Task: estimate the transition-state theory on rev-vdW-DF2//r2SCAN+rVV10 (no better than guessing on published processes) result for the initial uptake of MoF6 with no inhibitor on pair of bare Mo(110) and, as its reference, amorphous HfO2 with 6.7 OH/nm² (precursor at 10 Pa) (remark: this method missed its lab check on sticking probabilities; first steps on ideal surfaces, not a film's selectivity; one patch of a glass that a learned potential made; this approach missed its lab check on selectivity; uptake on HfO2 may be too high; uptake on Mo(110) may be too high).
Answer: log10 of the ratio of the uptake rate on Mo(110) to that on HfO2 at 250 °C 0.0, log10 of the ratio of the uptake rate on Mo(110) to that on HfO2 at 400 °C 0.0 and log10 of the ratio of the uptake rate on Mo(110) to that on HfO2 at 550 °C 0.0